Calculated properties

Calculations on H$_2$(ads) → 2 H(ads) on the Rh(111) surface with a preadsorbed MeCp coverage of 2.5 nm⁻² (1.57 nm² surface supercell) with harmonic transition-state theory on RPBE//rev-vdW-DF2 (remark: any barrier to entering the layer is left out; no saddle, as the path falls straight to the products) yield a log10 of the reaction probability per collision from the gas (300 °C, if the layer doesn't block it) of -4.7. With harmonic transition-state theory on RPBE//rev-vdW-DF2, we obtain for the reaction Ir(hfac)(CO)$_2$* → Ir(CF$_3$C(O)CC(CF$_3$)O)(CO)$_2$* + H* on Ir(111) precovered with 23.0 B per nm² (1.61 nm² cell, hfac: hexafluoroacetylacetonate) (remark: the layer has a lower arrangement that the search missed; the surface itself rearranges; the layer rearranges into a higher form than its reference, and a lower one may exist; the search may have missed a lower arrangement of the layer; may be too fast, as any rise to the separated fragments isn't counted) a log10 of the reaction probability per collision from the gas (300 °C) of -16.0.